Task: estimate the PBEsol result for tetragonal Mg2SnSiN4(100) surface (I-4, no. 82) (thickness t = 9.4 Å).
Answer: ionization energy 5.21 eV

Task: estimate the PBEsol result for monoclinic In2Sc2Cd2O7N (Cm, no. 8) (near configuration).
Answer: interaction energy of the pair (negative for attraction) -1.950 eV